Calculations on a (10-10) film of SnCu (about 11 Å thick, with Ti for the outermost Sn) with r²SCAN+rVV10 yield a work function Φ of 4.82 eV.